Simulation summary

Task: estimate the DFT (PBEsol) result for Ge_Sb in CuSbF6 (space group No. 225) (1 of 4 replaced).
Answer: electronic density of states near the Fermi level (within about 0.4 eV) 0.298 states/eV per atom, DOS spin polarization near EF -55.46 %, net spin magnetic moment per cell 1.036 Bohr magnetons and maximum site-projected spin moment 0.306 Bohr magnetons

Task: estimate the HSE06 hybrid DFT result for W substituting for Mo in TaNbMo2 (space group P4/mmm) (12.5% W).
Answer: electronic density of states near the Fermi level (within about 0.4 eV) 0.631 states/eV per atom

Task: estimate the r2SCAN meta-GGA result for La2Co2BC3 (space group No. 1) (remark: doubtful: the average over energy may be far from the value at the Fermi level itself, and can even change the other way).
Answer: electronic density of states near the Fermi level (within about 0.4 eV) 0.482 states/eV per atom

Q: What does mBEEF give for Ga_Al in intermetallic Ag2Zn3Al2 (space group No. 12) (1 of 8 replaced)?
A: The electronic density of states near the Fermi level (within about 0.4 eV) is 0.301 states/eV per atom.

Q: What does OFR2 give for Bi_Sn in intermetallic RhSn2 (space group No. 225) (1 of 16 replaced)?
A: The electronic density of states near the Fermi level (within about 0.4 eV) is 0.383 states/eV per atom.

Task: estimate the DFT (PBEsol) result for W_Ta in titanium tantalum boride (TiTa2B4) (space group No. 71) (1 of 10 replaced).
Answer: electronic density of states near the Fermi level (within about 0.4 eV) 0.216 states/eV per atom

Q: What does BEEF-vdW give for ZrNbCN (space group No. 99)?
A: The electronic density of states near the Fermi level (within about 0.4 eV) is 0.359 states/eV per atom.

Q: What does HSE12s give for zirconium nickel palladium antimonide (Zr4Ni7PdSb4) (space group No. 6) (dopant pair: middle)?
A: The electronic density of states near the Fermi level (within about 0.4 eV) is 0.442 states/eV per atom.

Q: What does DFT (PBEsol) give for a neutral Zr vacancy in ZrNi2Cu (space group I4/mmm) (32-atom cell)?
A: The electronic density of states near the Fermi level (within about 0.4 eV) is 0.510 states/eV per atom.

Q: What does TM give for intermetallic Sc5Ir3 (space group No. 2)?
A: The electronic density of states near the Fermi level (within about 0.4 eV) is 0.714 states/eV per atom.

Q: What does HSE06 hybrid DFT give for Co substituting for Cu (site 1 of 2) in Cu3AsS4 (space group I-42m) (1 in 15)?
A: The electronic density of states near the Fermi level (within about 0.4 eV) is 0.122 states/eV per atom.

Task: estimate the DFT (PBEsol) result for Zn_Cu in Cu2CdSnSe2Te2 (space group No. 42) (1 of 8 replaced).
Answer: electronic density of states near the Fermi level (within about 0.4 eV) 0.215 states/eV per atom